DFT results

compound  symmetry  system  functional  result
HoCoCrSi2  Ibam, no. 72  -  GGA-PBE  unit-cell parameter a 9.868 angstrom; length of lattice vector b 11.04 angstrom; cell parameter along the c axis 5.571 angstrom
K2AgLuCl6  Fm-3m  at 2 GPa  PET-OMat-S (machine-learned potential)  atomic volume 28 Å³/atom
Ba2MgTe3  P-6  -  GGA-PBEsol  mass per unit volume 3.784 g/cm³; average nearest-neighbor distance ⟨d_NN⟩ 2.932 angstrom; unit-cell parameter a 8.398 angstrom; cell parameter along the c axis 4.898 angstrom; avg. NN distance at the Mg site (3 neighbors) 2.706 angstrom
zinc metasilicate  C2/m, no. 12  -  AM05  effective mass of electrons 0.34 m_0